Calculated properties

Formula  Space group  System  Functional  Remark  Result
BaSrCdPBi  Cmc21  (100) surface, 4.6 Å film  vdW-DF-cx  doubtful: it includes the strain energy of another functional's geometry  surface formation energy 0.82 J/m²
Ba2TiO4  P21/c  Na substituting for Ba (6-fold site), 1 in 8  HSE06 hybrid DFT  -  computed widest band gap in the vicinity of the Fermi level 3.184 eV; computed energy gap between occupied and unoccupied states 2.227 eV; total magnetic moment per cell 1 μB; maximum atom-resolved spin moment 0.616 μB
Zr$_{6}$RhBi$_{2}$  P$\bar{6}$2m  Pb$_\text{Bi}$ center, 1 out of 6  r2SCAN meta-GGA  -  substitutional energy 0.40 eV
cubic Laves phase TiCo$_{2}$  -  -  MGGAC  -  density of electronic states g(E) within roughly 0.4 eV on either side of the Fermi level 1.292 states/eV per atom
(100)-oriented ordered Mg$_{0.6}$Hg$_{0.4}$Se surface  I$\bar{4}$m2  d$_{slab}$ = 6.4 Å  r2SCAN+rVV10  -  electron affinity χ 4.06 eV
(010)-oriented UAg$_{2}$Tl$_{2}$Se$_{4}$ surface  C2/m  d$_{slab}$ = 8.3 Å  DFT (PBEsol)  -  net magnetic moment μ 0.22 μ_B/atom
(100)-oriented FeCo$_{2}$Pt surface  I$\bar{4}$m2  d$_{slab}$ = 7.2 Å  HISS  -  density of electronic states g(E) within roughly 0.2 eV on either side of the Fermi level 0.209 states/eV per atom; electron spin polarization in an energy window around E$_{F}$ -9.90 %; maximum atom-resolved spin moment 3.499 μB
LaHf2Ir2  I4/mmm  (100) surface, 8.9 Å film  vdW-DF  doubtful: it includes the strain energy of another functional's geometry  surface formation energy 1.77 J/m²
TiAu$_{4}$  C2/m  Ni$_\text{Au}$ center, 1 out of 24  r2SCAN+rVV10  -  density of electronic states g(E) within roughly 0.4 eV on either side of the Fermi level 0.512 states/eV per atom
Cu$_{4}$O$_{3}$  I4$_{1}$/amd  Li$_\text{Cu}$ center (4-fold site), 1 out of 16  DFT (PBEsol)  doubtful: it relaxed to a cell whose proportions differ from the given one's by over 8%  density of electronic states g(E) within roughly 0.4 eV on either side of the Fermi level 0.384 states/eV per atom; electron spin polarization in an energy window around E$_{F}$ -0.70 %; total magnetic moment per cell 1.358 μB; maximum atom-resolved spin moment 0.350 μB
SrLaAgIn  -  (110) slab, with a thickness of about 8 Å  HISS+SOC  -  density of electronic states g(E) within roughly 0.2 eV on either side of the Fermi level 0.622 states/eV per atom
(101)-oriented Ta$_{2}$Ru$_{3}$Al surface  P4/mmm  d$_{slab}$ = 11.8 Å  r2SCAN meta-GGA  -  surface formation energy 3.02 J/m²
Hf4Mn2Fe3Co3  P-1  -  HISS  -  computed bandgap energy 0.00 eV
In2Al3GaAs4Sb2  P1  -  DFT (PBEsol)  doubtful: it relaxed to a cell whose proportions differ from the given one's by over 8%  empirical Vickers hardness estimate 4.798 GPa; longitudinal acoustic velocity (polycrystalline average) 4.594 km/s; transverse wave speed c$_{T}$ in a polycrystalline solid 2.562 km/s; Debye temperature from elastic constants 285.2 K
Zr3Nb4N7  Cm  neutral Nb vacancy (site 1 of 4), 42-atom cell, from the pure elements  r2SCAN+SOC  doubtful: it includes the strain energy of another functional's geometry  defect formation energy 0.95 eV
Cs$_{2}$KMoF$_{6}$  Fm$\bar{3}$m  Ba$_\text{Cs}$ center, 1 out of 6  HSEsol  doubtful: the cell's symmetry or starting geometry may have kept it from a lower structure  computed widest band gap in the vicinity of the Fermi level 2.347 eV; computed energy gap between occupied and unoccupied states 0.000 eV
(110)-oriented Cu$_{8}$Si surface  I4/mmm  d$_{slab}$ = 16.0 Å  DFT (PBEsol)  -  density of electronic states g(E) within roughly 0.2 eV on either side of the Fermi level 0.324 states/eV per atom
Zr$_{2}$Ir$_{2}$NiCuAl$_{2}$  P$\bar{4}$m2  Ni$_\text{Al}^{0}$ center, calculated in a cell of 32 atoms  HSE06 hybrid DFT  -  density of electronic states g(E) within roughly 0.4 eV on either side of the Fermi level 0.504 states/eV per atom
Pt$_{5}$Ni$_{7}$  C2/m  Cu$_\text{Ni}$ center (site 2 of 3), 1 out of 21  r2SCAN meta-GGA  -  density of electronic states g(E) within roughly 0.4 eV on either side of the Fermi level 0.955 states/eV per atom; electron spin polarization in an energy window around E$_{F}$ -59.39 %; total magnetic moment per cell 21.81 μB; maximum atom-resolved spin moment 1.005 μB
BaPdSi3  I4mm  (100) surface, 4.4 Å film  AM05  -  density of electronic states g(E) within roughly 0.2 eV on either side of the Fermi level 0.524 states/eV per atom
KInCl$_{3}$  R$\bar{3}$  Pb$_\text{In}$ center (site 2 of 2), doped with 25% lead  vdW-DF-C09  doubtful: the moment doesn't fit the electron count, so bands are partly filled on this k-mesh  total magnetic moment per cell 0.778 μB; maximum atom-resolved spin moment 0.291 μB
Au$_{3}$Ag  I4/mmm  -  HSE06 hybrid DFT  -  density of electronic states g(E) within roughly 0.2 eV on either side of the Fermi level 0.239 states/eV per atom; mean carrier speed at the Fermi energy 14.66 10⁵ m/s
(010)-oriented AgCuNiSn surface  Ama2  d$_{slab}$ = 13.4 Å  r2SCAN+rVV10  -  WF 4.51 eV
HfV$_{6}$Sn$_{6}$  P6/mmm  -  PET-MAD-S 1.6 (machine-learned potential)  -  ΔH$_{f}$ -0.17 eV/atom